SiCl2I2* → SiClI2* + Cl* on the Si-terminated CoSi2(111) surface by r2SCAN+rVV10//rev-vdW-DF2 (remark: the same calculation in rev-vdW-DF2 missed its lab check) -> activation barrier relative to the adsorbed reactant 1.17 eV, transition-state level on the energy profile, with the gas-phase reactant as zero 0.59 eV
the reaction cyclo[C(C(CH2)2)CH(O)CHC(CH)CHCH]* → cyclo[C(C(CH2)2)CH(O)CHC(C)CHCH]* + H* on Ru(0001) by optB88-vdW//rev-vdW-DF2 (remark: the same calculation in rev-vdW-DF2 missed its lab check) -> activation barrier relative to the adsorbed reactant 0.38 eV